Computed values

Formula & Space group & System & Method & Remark & Result \\
\hline
ordered CaRhSi$_{0.5}$Ge$_{0.5}$N & P2$_1$/m, no. 11 & - & HSE06 & - & E$_{form}$ -0.97 eV atom⁻¹ \\
HfVGa & P4/nmm, no. 129 & (100) slab, 5.5 Å film & r2SCAN & - & nearest-neighbor distance averaged over all atoms 2.578 angstrom; z$_{max}$ − z$_{min}$ of the slab's atomic positions 3.789 angstrom; minimum distance between any two atoms 2.434 angstrom \\
ordered Ti$_2$HfIr$_2$CoAl$_{1.5}$Ga$_{0.5}$ & Fmm2, no. 42 & - & OFR2 & - & theoretical energy gap 0.00 eV \\
ordered Mg$_{0.2}$Cd$_{0.2}$Zn$_{0.6}$Te & Cm, no. 8 & (010) slab, 8.8 Å film & HSE06 & - & ionization energy 5.88 eV \\
Mg$_2$Pd$_5$Al & Pbam, no. 55 & lead at the magnesium position (Pb$_{\mathrm{Mg}}$), 1 in 8 & HSE06 & - & mean density of states in a window of roughly ±0.4 eV centred on E$_F$ 0.190 states/eV per atom \\
layered LiNbO$_2$ & - & cadmium at the niobium position (Cd$_{\mathrm{Nb}}$), 1 in 8 & r2SCAN & - & ΔE$_{sub}$ 6.17 eV \\
In$_2$Al$_4$P$_3$As$_3$ & P3m1, no. 156 & germanium at the indium position (Ge$_{\mathrm{In}}$) (next to 3 As and 1 P), 1 in 8 & PET-OMat-S (machine-learned potential) & - & ΔE$_{sub}$ 0.46 eV \\
CrAl & Imma, no. 74 & (110) slab, 6.1 Å film & PBEsol+SOC & doubtful & mean density of states in a window of roughly ±0.2 eV centred on E$_F$ 0.655 states/eV per atom; largest on-site spin moment 2.357 μ_B; max. abs. orbital moment on a single atom 0.010 μ_B \\
ordered In$_{0.5}$Ga$_{0.5}$S$_{0.5}$Se$_{0.5}$ & C2/m, no. 12 & lead at the gallium position (Pb$_{\mathrm{Ga}}$), 1 in 6 & HSE06+D3(BJ) & doubtful: it includes the strain energy of another functional's geometry & ΔE$_{sub}$ 1.08 eV \\
La$_2$PtSe & R$\bar{3}$m, no. 166 & (11$\bar{2}$0) slab, 12.4 Å film & r2SCAN+SOC & - & workfunction 2.75 eV \\
Sc$_8$P$_3$S$_4$O & R$\bar{3}$m, no. 166 & selenium at the phosphorus position (Se$_{\mathrm{P}}$), 1 in 6 & HSE06 & - & mean density of states in a window of roughly ±0.4 eV centred on E$_F$ 0.337 states/eV per atom \\
Cd$_2$MnNbO$_6$ & C2, no. 5 & - & r2SCANh & not the ground state & average volume per atom 11.6 Å³/atom \\
CsCl-type PdCu & - & titanium at the palladium position (Ti$_{\mathrm{Pd}}$), 1 in 16 & HSE06 & - & mean density of states in a window of roughly ±0.4 eV centred on E$_F$ 0.254 states/eV per atom \\
AcOCl & P4/nmm, no. 129 & - & r2SCAN & - & average electronic part of the relative permittivity 3.770; static refractive index n(0) averaged over directions 1.942; birefringence (n$_e$ − n$_o$) -0.036 \\
Ir3PtAl4 & P4/mmm & (110) surface, 8.2 Å film & HISS & - & workfunction 5.09 eV \\
TiNb$_4$TaC$_6$ & P1, no. 1 & neutral carbon vacancy (V$_{\mathrm{C}}$) (next to 5 Nb and 1 Ti), 36-atom cell & r2SCAN+SOC & - & mean density of states in a window of roughly ±0.4 eV centred on E$_F$ 0.322 states/eV per atom \\
BaRh$_2$GaAs & I4mm, no. 107 & - & r2SCAN+SOC & doubtful: it includes the strain energy of another functional's geometry & E$_{form}$ -0.88 eV atom⁻¹ \\
AuGeP2 & I-42d & neutral Ge-on-P antisite, 32-atom cell & r2SCAN+D3(BJ) & - & mean density of states in a window of roughly ±0.4 eV centred on E$_F$ 0.380 states/eV per atom \\
CaCl$_2$ & - & (101) thin film, about 14 Å thick, with Br for the outermost Cl & HSE06 & - & ionization energy 7.71 eV \\
BaPd$_2$InAl & P4/nmm, no. 129 & (100) slab, 9.1 Å film & r2SCAN & - & workfunction 3.29 eV \\
SrNi$_4$Cu$_8$ & I4/mmm, no. 139 & cobalt at the copper position (Co$_{\mathrm{Cu}}$) (9-fold site), 3.12% Co & PBEsol & doubtful & total magnetic moment per cell 1.952 μ_B \\
Sn4S6SeTe & Cm & neutral Se-on-S antisite (site 1 of 4), 24-atom cell, from the pure elements & LAK & doubtful: it includes the strain energy of another functional's geometry & E$_f$ 0.27 eV \\
Ti$_3$Pd$_5$ & P4/mmm, no. 123 & hafnium at the titanium position (Hf$_{\mathrm{Ti}}$) (next to 9 Pd and 5 Ti), 1 in 12 & r2SCAN+SOC & - & mean density of states in a window of roughly ±0.4 eV centred on E$_F$ 0.670 states/eV per atom \\
SnGe5 & P21/m & (010) surface, 4.1 Å film, hydrogen-capped & HSE06 & - & electron affinity χ 2.82 eV \\
SrPdP & Amm2, no. 38 & - & HISS & - & mean density of states in a window of roughly ±0.4 eV centred on E$_F$ 0.366 states/eV per atom \\
La$_3$Pd$_5$Si & C2/m, no. 12 & - & PBEsol & - & mean density of states in a window of roughly ±0.4 eV centred on E$_F$ 0.530 states/eV per atom \\
Ni$_2$Cu & C2/c, no. 15 & (001) slab, 10.1 Å film & r2SCAN & - & nearest-neighbor distance averaged over all atoms 2.439 angstrom; z$_{max}$ − z$_{min}$ of the slab's atomic positions 8.222 angstrom; minimum distance between any two atoms 2.419 angstrom \\
Mo2C & P-31m & Au substituting for Mo, 1 in 18 & HSE06 & doubtful: the cell isn't fully relaxed & mean density of states in a window of roughly ±0.4 eV centred on E$_F$ 0.436 states/eV per atom \\
SrSnO$_3$ & Imma, no. 74 & molybdenum at the tin position (Mo$_{\mathrm{Sn}}$), 1 in 8 & r2SCAN & - & total magnetic moment per cell 2 μ_B \\
NiAlNO & P4/nmm, no. 129 & - & GAM & doubtful: it includes the strain energy of another functional's geometry & E$_{form}$ -0.59 eV atom⁻¹ \\
CuInTe$_2$ & I$\bar{4}$2d, no. 122 & manganese at the indium position (Mn$_{\mathrm{In}}$), 25% Mn & PBEsol+U & doubtful: the moment doesn't fit the electron count, so bands are partly filled on this k-mesh & total magnetic moment per cell 4.23 μ_B; largest on-site spin moment 4.364 μ_B \\
InGa3AlN5 & Imm2 & neutral N vacancy (site 1 of 5), 50-atom cell & r2SCAN & - & average nearest-neighbor outward relaxation at the defect site 0.032 angstrom; maximum displacement of a host atom from its unrelaxed position 0.129 angstrom \\